{"compound": "tetragonal RbGa3", "space_group": "I-4m2, #119", "method": "HSE", "calculated smallest direct gap [eV]": 0.79, "calculated fundamental gap including spin–orbit effects [eV]": 0.57}
{"compound": "cubic Sr3B2N4", "space_group": "Pm-3m, #221", "experiment": "Sr3B2N4 (α, cubic, Im-3m): density 3.8 g/cm³ (calculated from X-ray cell)", "method": "r²SCAN", "density ρ [g/cm3]": 3.81, "E_hull (compound itself excluded from the hull) [meV per atom]": 7, "cohesive energy [eV per atom]": 5.38}
{"compound": "triclinic TiV2O4", "space_group": "P-1, #2", "method": "r2SCAN+U", "enthalpy of formation [eV per atom]": -2.63}
{"compound": "Ti6Ga2C", "space_group": "P4/mmm", "method": "PBEsol+DMFT at 600 K with a fixed double counting", "magnetic-ion contribution to the states at the poorer edge of the DMFT gap (0 if there is no gap or a wide band sets it) [%]": 0.00}
{"compound": "cubic HgCo2S4", "space_group": "Fd-3m, #227", "system": "compare: mixture", "method": "PBEsol against the same mixture relaxed again", "PBEsol energy relative to the mixture of competing phases [meV per atom]": 17}
{"compound": "AlAsO4", "space_group": "I-4", "method": "HSE", "calculated smallest direct gap [eV]": 6.69}
{"compound": "Sr4CoSbO8", "space_group": "Cmmm", "system": "(111) surface", "method": "r²SCAN", "specific surface energy [J/m^2]": 1.01}
{"compound": "monoclinic Na2S4O6·2H2O", "space_group": "C2, #5", "method": "the RPA on the volume (on PBEsol's orbitals)", "RPA equilibrium volume [Å^3/atom]": 13.32}